Calculated properties

r²SCAN+rVV10 predicts that a surface W atom (bonded to 10 W, and to S of the adsorbate; level with the adsorbate-free surface's top heavy atom; one of 3 alike) beside reacted H2S (split into S (on W) and 2 × H (on W)) on uncovered (110) face of tungsten (adsorbed at a surface density of 0.88 × 10¹⁴ per cm²) (remark: other products may be lower) has a shortest bond length W-W of 2.69 Å, a longest bond length W-W of 3.30 Å and a bond length W-S (to the adsorbate) of 2.40 Å.